Calculated properties

* amorphous Sn51Zn35In14 oxide: r²SCAN+rVV10 (remark: a learned potential made the glass; this method failed its lab check; its conductivities tend to be low) Allen-Feldman thermal conductivity (100 K) 0.436 W/(m K), Allen-Feldman thermal conductivity (150 K) 0.578 W/(m K), Allen-Feldman thermal conductivity (200 K) 0.677 W/(m K), Allen-Feldman thermal conductivity (250 K) 0.746 W/(m K), Allen-Feldman thermal conductivity (400 K) 0.853 W/(m K), Allen-Feldman thermal conductivity (500 K) 0.885 W/(m K)
* Si0.56Al0.23Mg0.21O1.68 glass: r²SCAN+rVV10 (remark: a learned potential made the glass; this method failed its lab check; its conductivities tend to be low) Allen-Feldman thermal conductivity (600 K) 1.20 W/(m K)
* Si0.55Y0.36Mg0.09O1.73 glass: r²SCAN+rVV10 (remark: a learned potential made the glass; this method failed its lab check; its conductivities tend to be low) Allen-Feldman thermal conductivity (100 K) 0.411 W/(m K), Allen-Feldman thermal conductivity (150 K) 0.554 W/(m K), Allen-Feldman thermal conductivity (200 K) 0.649 W/(m K), Allen-Feldman thermal conductivity (250 K) 0.716 W/(m K), Allen-Feldman thermal conductivity (400 K) 0.830 W/(m K), Allen-Feldman thermal conductivity (500 K) 0.870 W/(m K)
* Si0.65Al0.13Y0.13B0.09O1.82 glass: r²SCAN+rVV10 (remark: a learned potential made the glass; this method failed its lab check; its conductivities tend to be low) Allen-Feldman thermal conductivity (100 K) 0.418 W/(m K), Allen-Feldman thermal conductivity (150 K) 0.572 W/(m K), Allen-Feldman thermal conductivity (200 K) 0.679 W/(m K), Allen-Feldman thermal conductivity (250 K) 0.756 W/(m K), Allen-Feldman thermal conductivity (400 K) 0.895 W/(m K), Allen-Feldman thermal conductivity (500 K) 0.946 W/(m K)
* P0.11Se0.62S0.27 glass: r²SCAN+rVV10 (remark: a learned potential made the glass; this method failed its lab check; its conductivities tend to be low) Allen-Feldman thermal conductivity (100 K) 0.117 W/(m K), Allen-Feldman thermal conductivity (150 K) 0.122 W/(m K), Allen-Feldman thermal conductivity (200 K) 0.124 W/(m K), Allen-Feldman thermal conductivity (250 K) 0.126 W/(m K), Allen-Feldman thermal conductivity (400 K) 0.127 W/(m K), Allen-Feldman thermal conductivity (500 K) 0.127 W/(m K)
* silicon zirconium oxynitride glass (Zr/(Si+Zr) = 0.06, N/(N+O) = 0.28): r²SCAN+rVV10 (remark: a learned potential made the glass; this method failed its lab check; its conductivities tend to be low) Allen-Feldman thermal conductivity (100 K) 0.421 W/(m K), Allen-Feldman thermal conductivity (150 K) 0.614 W/(m K), Allen-Feldman thermal conductivity (200 K) 0.755 W/(m K), Allen-Feldman thermal conductivity (250 K) 0.860 W/(m K), Allen-Feldman thermal conductivity (400 K) 1.05 W/(m K), Allen-Feldman thermal conductivity (500 K) 1.12 W/(m K)
* In0.53Ga0.21Zn0.16Sn0.1O1.47 glass: r²SCAN+rVV10 (remark: a learned potential made the glass; this method failed its lab check; its conductivities tend to be low) Allen-Feldman thermal conductivity (100 K) 0.455 W/(m K), Allen-Feldman thermal conductivity (150 K) 0.596 W/(m K), Allen-Feldman thermal conductivity (200 K) 0.693 W/(m K), Allen-Feldman thermal conductivity (250 K) 0.759 W/(m K), Allen-Feldman thermal conductivity (400 K) 0.858 W/(m K), Allen-Feldman thermal conductivity (500 K) 0.888 W/(m K)
* Ag0.05Sb0.39Se0.56 glass: r²SCAN+rVV10 (remark: a learned potential made the glass; this method failed its lab check; its conductivities tend to be low) Allen-Feldman thermal conductivity (600 K) 0.179 W/(m K)